With PBEsol, we obtain for BeCd2Te3 (space group P3m1) a V/N of 30 Å^3/atom.
With HSE06, we obtain for Ba2LaRuO6 (space group R-3) (+1% [11-20] uniaxial strain) (remark: not the ground state) a lowest zone-centre optic mode frequency (negative when imaginary) of 32.17 1/cm.
Calculations on Zn3Al5 (space group Cmmm) with PBEsol yield a bulk resistivity at room temperature of 4 μΩ cm.
With r²SCAN, we obtain for ordered Sn0.5Ge0.5O2 (space group I-4m2) (biaxially strained by +1% in the (001) plane) an energy relative to the unstrained structure of 1.780 meV/atom and a mean in-plane stress σ∥ (positive = tensile) of 2.651 GPa.